DFT results

Task: estimate the LAK on r²SCAN geometries result for an In atom (neighbours O at 2.09, 2.14, 2.19 and 2.30 Å; H at 1.75 Å; nearest metal Zn at 3.22 Å; 1.75 Å from the defect) at an O vacancy holding two H (charge 0; as two H on metals; the missing O was bonded to 3 In; nearest metals In at 2.0 Å, In at 2.3 Å, In at 2.5 Å, Zn at 2.9 Å and In at 3.4 Å) in amorphous ternary oxide containing indium and zinc in a mole ratio of 5 to 1 (remark: such values missed their lab check, which had only other elements; a learned potential made the glass).
Answer: quadrupole coupling C_Q of ¹¹⁵In -299 MHz and field-gradient asymmetry η 0.40